Calculated properties

[HSE06 hybrid DFT] Ga2Se2S (Imm2, orthorhombic): computed energy band gap = 2.44 eV